diamond cubic Si (Fd-3m), Au on Si's site next to interstitial F, charge +1, spin 1/2, about Cs symmetry, nucleus: Si with 4 Si at 2.35 to 2.36 Å, 3.69 Å from the atom with the most spin, mean of 2 alike / PBEsol on HSE06 geometries (remark: the isotropic part lacks core polarization) / isotropic hyperfine constant a(²⁹Si) -11.7 MHz / anisotropic HF interaction constant b for ²⁹Si (defined by A∥ = a + 2b) -2.42 MHz